Calculated properties

1. isolated slab with 8 metal-atom layers built from bulk P42/nmc HfO2 in the (100) orientation, indexed on a 3.6 × 3.6 × 5.2 Å cell, with 3 HF taken up on each face per 37 Å² cell: r2SCAN on r2SCAN+rVV10 geometries (remark: not checked against measurements) parent bulk phase energy with the monoclinic (P21/c) bulk set to zero 147.5 meV per cation
2. a free-standing (112) film of 8 cation layers cut from tetragonal (P42/nmc) Hf0.5Zr0.5O2, indexed on a 3.6 × 3.6 × 5.2 Å cell, Hf and Zr in alternate planes, with 3 × (O added as a peroxide) on each face per 37 Å² cell: r2SCAN on r2SCAN+rVV10 geometries (remark: not checked against measurements) parent bulk phase energy with the monoclinic (P21/c) bulk set to zero 114.1 meV per cation
3. polar o-phase (Pca21) ZrO2 (111) film with 2 layers of metal ions and vacuum on both sides, polar axis c, bare: one-shot HSE06 on r2SCAN+rVV10 orbitals and geometries (remark: not checked against measurements) parent bulk phase energy with the monoclinic (P21/c) bulk set to zero 62.4 meV per cation